Q: What does r2SCAN give for Hf3O3N2 [Cm] (remark: signs depend on the cell's orientation)?
A: The ions' part of the Pockels coefficient (r62) is -1.30 pm/V, the ions' part of the Pockels coefficient (r53) is 1.17 pm/V, the ions' part of the Pockels coefficient (r21) is -0.87 pm/V, the ions' part of the Pockels coefficient (r11) is -0.91 pm/V, the ions' part of the Pockels coefficient (r31) is 0.41 pm/V and the ions' part of the Pockels coefficient (r23) is -0.72 pm/V.

Q: What does r2SCAN give for Cd2Si2AsP3 [C2] (remark: signs depend on the cell's orientation)?
A: The ions' part of the Pockels coefficient (r32) is -0.02 pm/V, the ions' part of the Pockels coefficient (r43) is 0.01 pm/V, the ions' part of the Pockels coefficient (r12) is 0.04 pm/V, the ions' part of the Pockels coefficient (r61) is 0.05 pm/V, the ions' part of the Pockels coefficient (r41) is -0.13 pm/V and the ions' part of the Pockels coefficient (r52) is -0.06 pm/V.

Task: estimate the r2SCAN result for BiIrS [P2_13] (remark: signs depend on the cell's orientation).
Answer: ions' part of the Pockels coefficient (r41) 0.19 pm/V

Q: What does r2SCAN give for BeCdSn2P4 [I-4] (remark: signs depend on the cell's orientation)?
A: The ions' part of the Pockels coefficient (r41) is -0.38 pm/V, the ions' part of the Pockels coefficient (r63) is -0.42 pm/V, the ions' part of the Pockels coefficient (r51) is 0.04 pm/V and the ions' part of the Pockels coefficient (r13) is -0.07 pm/V.

Q: What does r2SCAN give for KLiSi2O5 [P2_1] (remark: signs depend on the cell's orientation)?
A: The ions' part of the Pockels coefficient (r61) is -0.30 pm/V, the ions' part of the Pockels coefficient (r52) is 0.36 pm/V, the ions' part of the Pockels coefficient (r12) is -0.24 pm/V, the ions' part of the Pockels coefficient (r22) is -0.48 pm/V, the ions' part of the Pockels coefficient (r32) is -0.26 pm/V and the ions' part of the Pockels coefficient (r63) is 0.28 pm/V.

Task: estimate the r2SCAN and r2SCAN+rVV10 result for KP [P212121] (remark: signs depend on the cell's orientation).
Answer: ions' part of the Pockels coefficient (r41) 0.37 pm/V, ions' part of the Pockels coefficient (r63) 0.30 pm/V and ions' part of the Pockels coefficient (r52) 0.06 pm/V

Task: estimate the r2SCAN and r2SCAN+rVV10 result for BaAu2SiSe4 [I222] (remark: signs depend on the cell's orientation).
Answer: ions' part of the Pockels coefficient (r41) -5.31 pm/V, ions' part of the Pockels coefficient (r52) -0.62 pm/V and ions' part of the Pockels coefficient (r63) -0.21 pm/V

Task: estimate the r2SCAN result for CaTiSi2O7 [C2] (remark: signs depend on the cell's orientation).
Answer: ions' part of the Pockels coefficient (r41) 5.47 pm/V, ions' part of the Pockels coefficient (r43) -3.07 pm/V, ions' part of the Pockels coefficient (r32) -3.00 pm/V, ions' part of the Pockels coefficient (r52) 1.07 pm/V, ions' part of the Pockels coefficient (r63) 0.97 pm/V and ions' part of the Pockels coefficient (r12) -1.55 pm/V

Task: estimate the r2SCAN result for Cs2LiVO4 [Cmc2_1] (remark: signs depend on the cell's orientation).
Answer: ions' part of the Pockels coefficient (r13) -2.30 pm/V, ions' part of the Pockels coefficient (r51) -2.27 pm/V, ions' part of the Pockels coefficient (r33) 2.28 pm/V, ions' part of the Pockels coefficient (r23) 0.27 pm/V and ions' part of the Pockels coefficient (r42) 0.19 pm/V

Task: estimate the r2SCAN result for LaYV2O8 [I-4m2] (remark: signs depend on the cell's orientation).
Answer: ions' part of the Pockels coefficient (r13) 0.57 pm/V and ions' part of the Pockels coefficient (r51) 0.25 pm/V

Q: What does r2SCAN and r2SCAN+rVV10 give for Mg3Hg2Se5 [I-4m2] (remark: signs depend on the cell's orientation)?
A: The ions' part of the Pockels coefficient (r51) is 3.01 pm/V and the ions' part of the Pockels coefficient (r13) is 1.61 pm/V.

Q: What does r2SCAN give for CaAlSiH [P3m1] (remark: signs depend on the cell's orientation)?
A: The ions' part of the Pockels coefficient (r33) is 0.73 pm/V, the ions' part of the Pockels coefficient (r51) is 0.80 pm/V, the ions' part of the Pockels coefficient (r22) is 0.75 pm/V and the ions' part of the Pockels coefficient (r13) is 1.03 pm/V.